Calculated properties

- In2PAs in P3m1, neutral As vacancy, 36-atom cell, from the pure elements: PBEsol (remark: doubtful) formation enthalpy 2.05 eV
- Zr2O, (010) film, about 8 Å thick, with Hf for the outermost Zr: PBEsol+U theoretical energy band gap 0.00 eV
- SnGe₁₁ in Pmm2, V_{Ge} (q = 0) (site 3 of 7), 24-atom cell, Ge-rich: PET-MAD-S 1.6 (machine-learned potential) formation enthalpy 1.96 eV
- VWSi₄ in P4/mmm: PET-MAD-S 1.6 (machine-learned potential) (remark: without LO-TO splitting) highest-frequency Γ mode without LO–TO splitting 449 1/cm
- CaMgAg₅(100) surface in I4̄m2, 7.1 Å film: r2SCAN electron work function 4.00 eV
- Al2O3 in P21/c, (010) surface, 18.0 Å film: rSCAN conduction band minimum below the vacuum level 3.85 eV [measured: Al2O3 (phase not stated): electron affinity 1.92 eV]
- Rh6CuNiAl4 in I4/mmm: PBEsol cell volume per atom 12.9 Å³ per atom
- Sc₅Fe(100) surface in C2/m, 10.2 Å film: r2SCAN electron work function 3.11 eV
- HPbOI, P_{O} in a sheet, 25% P: vdW-DF-cx (remark: doubtful) total magnetic moment per cell 0.163 μ_B, maximum atom-resolved spin moment 0.037 μ_B
- CsMg₂Cd₂As₃ in P4mm, V_{Cs} (q = 0), 32-atom cell: HSE06 theoretical maximum gap around the Fermi energy 1.648 eV, theoretical HOMO-LUMO energy gap ΔEHL 0.000 eV
- alpha-RuI₃ in R3̄: optB88-vdW formation energy -0.42 eV atom⁻¹ [measured: RuI3 (phase not stated): formation enthalpy -65.7 kJ/mol (298 K)]
- IrSn in P3̄m1, Lu_{Ir}, 1 in 18: optB88-vdW D(E) averaged from about 0.4 eV below to about 0.4 eV above EF 0.446 states/eV per atom
- As₂Se₃ in P3̄m1, nanosheet, 2 layers: HSE06+D3 E_vac − E_VBM 5.52 eV
- K₂AgVSe₄ in Fddd, Cl_{Se}, 1 in 16: r2SCAN+rVV10 total magnetic moment per cell 1 μ_B, maximum atom-resolved spin moment 1.029 μ_B
- Cd5HgTe6 in P31m: PBEsol hole conductivity effective mass (directional harmonic mean) 0.120 mₑ, energy relative to the composition-weighted average of HgTe and CdTe in their P63mc forms 2.098 meV/atom
- NbRh₃ in Pm3̄m, Si_{Rh}, 4.17% Si: r2SCAN D(E) averaged from about 0.4 eV below to about 0.4 eV above EF 0.540 states/eV per atom